1. polar orthorhombic ZrO2 (S.G. 29, Pca21), 1.56% O site vacancies, uncompensated, clamped to the polar phase's (111) plane at -2% biaxial strain, in its own lowest orientation, Zr32O63 cell: PBEsol (remark: not checked against measurements) calculated band gap (counting any defect levels) 1.43 eV
2. cubic zinc blende Zn0.67Mg0.33O with Se replacing 4.17% of the anions, stress-free, one quasi-random Zn32Mg16O46Se2 cell: r2SCAN+rVV10 (remark: the same calculation in HSE06 missed its lab check) calculated band gap (counting any defect levels) 1.67 eV
3. non-polar orthorhombic Hf0.5Zr0.5O2 (space group Pbcn) co-doped with 6.25 cat.% Zn and 6.25 cat.% W, stress-free, one quasi-random Hf14Zr14Zn2W2O64 cell: HSE06 on r2SCAN+rVV10 geometries (remark: not checked against measurements) calculated band gap (counting any defect levels) 4.07 eV
4. Al-doped polar orthorhombic Hf0.25Zr0.75O2 (Pca2₁) with Al on 6.25% of cation sites and charge-compensating vacancies on 1.56% of O sites, stress-free, one quasi-random Zr23Hf7Al2O63 cell: HSE06 (remark: not checked against measurements) calculated band gap (counting any defect levels) 5.21 eV